Calculated properties

Q: What does hybrid DFT (HSE06) give for Au4TeSe5 (space group I4/m) (on the lattice of Ag4TeSe5)?
A: The calculated VBM–CBM gap is 0.0 eV.